DFT results

Formula, Symmetry, System, Theory, Remark, Result
antipolar Pbca phase of Hf0.5Zr0.5O2 with Mg substituted on 3.12% of the cation sites and 1.56% of the O sites vacant for charge compensation, -, "epitaxially strained to the (001) plane of the polar phase at +3% biaxial strain, in its own lowest-energy orientation, single Zr16Hf15MgO63 SQS", HSE06 on r2SCAN+rVV10 geometries, not checked against measurements, "highest occupied level relative to that of the polar Pca2_1 film, aligned at the anions -0.06 eV; CBM position referenced to the CBM of the polar Pca21 film, using anion alignment 0.17 eV"
subsurface interstitial O under the Ru/Si-terminated CsCl-type RuSi(110) surface, -, "the most weakly bound atom of an adsorbed layer of 9.6 O atoms/nm² (7 per cell), with the others left on the surface, most stable site 2.15 to 4.3 Å deep", BEEF-vdW on rescaled rev-vdW-DF2 geometries, "the same calculation in rev-vdW-DF2 missed its lab check on pure metals; the layer reconstructs the surface, and other reconstructions may be lower; a whole plane shifted sideways, so it may depend on the slab's size; reference state: metastable, as a structure with another adatom moved lies lower", energy referenced to oxygen adsorbed on the surface 2.95 eV
β-Si3N4, P63/m, "Ge on Si's site next to Mg on Si's site, charge -1, spin 1/2, about Cs symmetry, nucleus: Si with 4 N at 1.65 to 1.77 Å, 3.48 Å from the atom with the most spin, mean of 2 alike", DFT-HSE06, -, ∫(ρ↑ − ρ↓) dV over the atom's Voronoi cell 0.000 electrons; spin-up minus spin-down p occupation in the atom's PAW sphere -0.001 electrons; d contribution to the site's PAW-sphere spin magnetisation 0.001 electrons
α-cristobalite SiO2(101) surface with 4.9 single silanol groups per nm², -, "band of the Mo-Cl stretch of Cl bonded to Mo (mixed with the skeletal bend at Mo bonded to three Cl and two O; one mode per cell) at the reacting site before the step O-MoOCl3* + H2S → O-MoOCl2(SH)* + HCl (earlier: MoOCl4 binds at O-H and loses Cl as HCl), A_cell = 1.6 nm²", DFT-PBEsol, "such values missed their lab check in r2SCAN+rVV10; less sure, as it couples to atoms that were held", harmonic frequency ω 319 cm-1
amorphous In-Ga oxide (In:Ga = 1:2), -, "Ga atom (neighbours O at 1.83, 1.83 and 1.84 Å; H at 1.60 Å; nearest metal Ga at 3.10 Å; 1.6 Å from the defect) at an O vacancy holding one H (charge +1; as H on metal; the missing O was bonded to 1 In and 2 Ga; nearest metals Ga at 1.7 Å, In at 2.0 Å, Ga at 2.6 Å, Ga at 3.3 Å and In at 3.4 Å)", r2SCAN ΔSCF, "not checked against measurements; a learned potential made the glass; without the cell's charged background, about 0.2 eV higher per unit of positive charge", gallium 2p core-level binding energy minus its mean value in the film without defects 0.07 eV
F2 on the hydroxylated (001) facet of monoclinic-phase HfO2 bearing 7.6 bridging OH nm⁻², -, "molecular adsorption, coverage 0.95 nm⁻²", ωB97M-V//r2SCAN+rVV10, "not checked against measurements; at best metastable, as a reacted form is lower in r2SCAN+rVV10", "E_slab+ads − E_slab − E_ads,free 0.02 eV"
amorphous oxide with a metal composition of In:Ga:Zn = 2:1:3, -, "O atom (bonded to 1 In, 1 Ga and 1 Zn; 2.88 Å from the defect) at interstitial H (charge -1; as H on metal; nearest metals Ga at 1.6 Å, In at 1.9 Å, Zn at 2.7 Å, Zn at 3.0 Å and Ga at 3.2 Å)", HSE06 on r2SCAN geometries, such values missed their lab check; a learned potential made the glass; usually not the lowest form at this charge, ¹⁷O quadrupole coupling constant (C_Q) -4.32 MHz
Ga-Zn-O in the amorphous phase (Ga:Zn at. ratio 1:1), -, "O atom (neighbours Ga at 1.89 Å (which has 4 O), Ga at 1.94 Å (5 O), Zn at 1.99 Å (3 O), Zn at 2.18 Å (4 O); 2.5 Å from the defect) at an O vacancy (charge 0; the missing O was bonded to 1 Ga and 3 Zn; nearest metals Zn at 1.5 Å, Ga at 1.7 Å, Zn at 1.8 Å, Zn at 2.5 Å and Ga at 3.3 Å), convolved with a 1 eV broadening function, energies calibrated on the observed peak of ZnO", LAK with a full core hole on r2SCAN geometries, such values missed their lab check; a learned potential made the glass, "onset energy of the oxygen K-edge NEXAFS spectrum at the 0.25 Mb level 532.73 eV; E_centroid (O K-edge XAS, 528–548 eV) 538.99 eV; O K-edge XANES peak energy (peak 1 of 3) 534.4 eV; O K-edge XAS peak position (peak 2 of 3) 538.5 eV; position of the 3rd of 3 oxygen K-edge X-ray absorption peaks 544.4 eV"
bilayer of WSiGeN4 (N-Ge-N-W-N-Si-N from the bottom) on MoSi2N4 midway between AbBcBbA BcCaCcB and AbBcBbA CaAbAaC stacking, -, "sites labeled bottom to top, uppercase for anions and lowercase for cations, strained to the same lattice parameter", optB86b-vdW, not checked against measurements, total energy relative to AbBcBbA BcCaCcB stacking 14.63 meV per unit cell; interlayer spacing d (between the facing atomic planes) 3.018 Å; change in electrostatic potential from the bottom vacuum to the top vacuum 552.3 mV
additional C atom in a-Ru80P20, -, "in one cell, at the highest saddle of the easiest endless path, with nearby atoms Ru 1.87, Ru 1.88, Ru 2.03, Ru 2.05 Å away", DFT-r2SCAN, a learned potential made the glass, atoms-in-molecules (AIM) net charge on the C atom -0.68 e; est. partial vol. of C 8.2 Å3; max. host atom displacement (Ru moves most) 0.53 Å
fluorinated (110) face of rutile-phase SnO2 carrying 9.3 fluorine atoms per square nanometer, -, "ligand transfer F* + Hhfac → hfac* + HF, which hands hfac to a top Sn atom (originally bonded to 5 O and 1 F), A = 1.29 nm² per surface cell", transition-state theory on HSE06-D3(BJ)//r2SCAN+rVV10, r2SCAN+rVV10 missed its lab check on barriers; a lower path may exist; sensitive to the slab's thickness, "common logarithm of the elementary-step rate constant in s⁻¹ at 150 °C, referenced to the adsorbed state 0.5; common logarithm of the elementary-step rate constant in s⁻¹ at 250 °C, referenced to the adsorbed state 2.8; common logarithm of the elementary-step rate constant in s⁻¹ at 350 °C, referenced to the adsorbed state 4.3"
"Ga_Si substitutional defect near the Si3N4/GaN interface, polar-face model", -, "a-Si3N4/GaN(0001) Ga-face, interface 1, 4.0 Å into the a-Si3N4, site bonded to 4 N", DFT-r2SCAN, one site in one model; one charge is only metastable; the same calculation in HSE06 missed its lab check, thermodynamic charge-state transition energy (0/-1) from the valence band top of GaN -0.74 eV
Si(110) surface with each topmost Si atom bonded to one H atom, -, "etch step (*Si)Si(OH)3 + HF(g) → *SiH + SiF(OH)3(g) (HF breaking the last Si-Si back bond; once the site has reacted with 2 H2O), 1.25 nm² slab model", transition-state theory on RPBE//r2SCAN+rVV10, r2SCAN+rVV10 missed its lab check on barriers, log10 of the elementary-step rate per free surface site in s⁻¹ from the gas at p = 1 Torr and T = 25 °C -19.1; log10 of the elementary-step rate per free surface site in s⁻¹ from the gas at p = 1 Torr and T = 250 °C -9.8; log10 of the elementary-step rate per free surface site in s⁻¹ from the gas at p = 1 Torr and T = 600 °C -4.7; decadic logarithm of the barrier-crossing rate constant in s⁻¹ from the adsorbed state at 25 °C -12.3
C, Fd-3m, "Cd on C's site, charge -1, spin 1/2, about C3v symmetry, nucleus: C with 3 C at 1.49 Å and 1 Cd at 1.94 Å, with the most spin", DD-PBE0 on HSE06 geometries, -, "¹³C Fermi contact term a 62.2 MHz; dipolar part of the ¹³C hyperfine interaction, (A∥ − A_iso)/2 54.0 MHz; ∫(ρ↑ − ρ↓) dV over the atom's Voronoi cell 0.432 electrons"
diffusion of the interstitial F along the Σ5 (310)[001] symmetric tilt grain boundary in fluorite NiSi2, -, -, DFT-r2SCAN, not checked against measurements, "migration barrier along [001] 2.01 eV; migration barrier along [1-30] 2.01 eV; migration barrier along the easiest direction, referenced to bulk 1.03 eV; migration barrier in the easiest direction minus the bulk's, plus the segregation energy -1.36 eV"
clean GaN(10-10), -, "band of the antisymmetric C-H stretch of CH3 bonded to Si (the highest in wavenumber of 3 such; 2 modes per cell) at the reacting site after the step SiMe3(NMe2) → SiMe3* + NMe2*, A_cell = 1.0 nm²", rev-vdW-DF2, the product may have lower forms, harmonic freq. (intensity-weighted avg.) 3075 cm-1
reaction Pt(acac)2(g) + 5 H2(g) → Pt(s) + 4 CO(g) + 6 CH4(g), -, acac: acetylacetonate, RPBE//rev-vdW-DF2, "this method missed its lab check, putting depositions too far uphill", ΔE_elec of reaction -2.89 eV; reaction free energy at 200 °C with each gas at 1 bar -6.00 eV; reaction free energy at 300 °C with each gas at 1 bar -6.70 eV; reaction free energy at 400 °C with each gas at 1 bar -7.37 eV
ScAl, "Pm-3m, cubic", "vacancy-mediated gallium diffusion, on the Al sublattice, in a pair with one Al vacancy", DFT-r2SCAN, -, "Q_Bader(Ga), lowest-energy state -1.70 e; Ga magnetic moment in the lowest-energy configuration 0 μB; relaxation volume in the lowest-energy state -4.7 Å3; minimum Ga-Sc distance in the ground state 2.84 Å; minimum Ga-Al distance in the ground state 3.39 Å"
sapphire (alumina), -, "(La_Al + C_Al) complex, charge 0, spin 1/2, about C1 symmetry, nucleus: Al with 6 O at 1.76 to 2.05 Å, 2.44 Å from the atom with the most spin", DD-PBE0 on HSE06 geometries, the isotropic part lacks core polarization, ²⁷Al isotropic hyperfine coupling constant 12.7 MHz; ²⁷Al anisotropic hyperfine constant b (A∥ = a + 2b) 1.17 MHz
"one N2 molecule on suspended single-layer hexagonal BN containing an 16-atom vacancy of four rings fused as in pyrene, with 10 edge atoms each passivated by a single H", -, "relaxed defect has inequivalent sides, one taken as the top", HSE06-D3(BJ) on r2SCAN+rVV10 geometries, r2SCAN+rVV10 missed its lab check on the few such cases measured, "adsorption energy in the physisorption well on the upper side, negative if bound -0.116 eV"
amorphous In-Ga-Zn oxide (In:Ga:Zn = 1:1:4), -, "O atom (neighbours Zn at 1.90 Å (which has 4 O), Zn at 1.95 Å (4 O), Zn at 1.97 Å (4 O), Zn at 2.10 Å (4 O); 3.32 Å from the defect) at an O vacancy with one H 2.2 Å away (charge 0; as H on metal; the missing O was bonded to 4 Zn; the metals nearest to the vacant site are Zn at 1.5 Å, Zn at 2.3 Å, Zn at 2.9 Å, Zn at 3.1 Å and Zn at 3.2 Å)", HSE06 on r2SCAN geometries, not checked against measurements; a learned potential made the glass; it may ionize in a larger cell; this form is never the stable one in HSE06, contact hyperfine parameter for O-17 -48.6 MHz; principal value of A(¹⁷O) with the smallest magnitude -42.4 MHz; ¹⁷O HFC tensor principal value of intermediate magnitude -42.6 MHz; ¹⁷O hyperfine tensor eigenvalue of greatest magnitude -60.9 MHz
HfO2/SiO2 (IL)/Si(001), -, O atom (bonded to 2 Si at 1.66 to 1.67 Å with an angle of 130°; bonded to the added Si; 0.4 Å into the amorphous HfO2 from the SiO2/HfO2 interface nearest the channel's lower face) at Si on Hf's site (charge 0; 1.9 Å into the amorphous HfO2 from the SiO2/HfO2 interface nearest the channel's lower face) in a stack, PBEsol ΔSCF on HSE06 geometries, atoms' shifts narrowly missed their lab check; one small model of the interface; includes a wider rearrangement of the stack, "O 1s CLS vs. the same atom with the defect absent 1.35 eV; O 1s core-level shift in the initial-state approximation, with respect to the same atom in the absence of the defect 0.93 eV; final-state component of the O 1s CLS vs. the same atom in the defect-free cell 0.42 eV"
interfacial Ti at coincident Rh(111)/TiN(001), -, "substituting on the most open Rh site, one solute atom per 1.00 nm², matched at 16:11 surface cells, rotated by 4.3°, TiN strained by 2.4% and -0.8%", DFT-r2SCAN, "not checked against measurements; an idealized interface, with no sites tried inside the TiN", "dopant or impurity segregation energy, bulk Rh substitutional site as zero (negative if trapped) -0.05 eV"
"hydroxylated hexagonal La2O3(0001), with 10.0 OH per nm²", -, "reaction O-H* + Zr(NEtMe)4 → O-Zr(NEtMe)3* + HNEtMe (first ligand exchange), 1.20 nm² cell", r2SCAN+rVV10, -, Zr-O bond length of the newly formed bond in the product 2.23 Å